DFT results

compound, symmetry, theory, result
Y2Co3RhB4C2, C222, DFT (r2SCAN), calculated density 6.594 g cm⁻³; mean distance to the closest neighbouring atom 1.869 Å; lattice constant a 5.042 Å; b 10.39 Å; unit-cell edge length c 5.043 Å; average bond length from Rh to its 4 closest atoms 2.148 Å
tetragonal Cl₅InK₄, "I4/m, no. 87", hybrid DFT (HSE06), calculated density 2.304 g cm⁻³; mean distance to the closest neighbouring atom 3.170 Å; lattice constant a 10.08 Å; unit-cell edge length c 6.363 Å; average bond length from Cl to its 6 closest atoms 3.186 Å